Simulation summary

gaseous GeEt2Cl2⁺ (doublet, cation of: dichlorodiethylgermane) was studied in ωB97X-D3(BJ), where its highest Hirshfeld spin population on one ethyl ligand equals 0.62 and its Hirshfeld N_α − N_β for each Cl atom equals 0.05.
Within optB88-vdW//rev-vdW-DF2, decomposition of adsorbed CHCHO to adsorbed HCO and adsorbed CH on the Ru(0001) surface (remark: the same calculation in rev-vdW-DF2 missed its lab check) is found to have an energy barrier for the surface reaction from the adsorbed initial state of 0.52 eV.